Calculated properties

| crystal | symmetry | functional | longitudinal sound speed in the polycrystalline material [km s⁻¹] | speed of sound (shear waves, polycrystal) [km s⁻¹] | Debye temperature (elastic) [K] |
|---|---|---|---|---|---|
| Cr₁₃Sn₃ | Pm3̄m | PET-OMat-S (machine-learned potential) | 5.241 | 3.116 | 424.8 |
| Nb₄Mn₄Ni₄Al₃Ga | P4̄3m | MACE-MPA-0 (machine-learned potential) | 5.489 | 2.772 | 387.9 |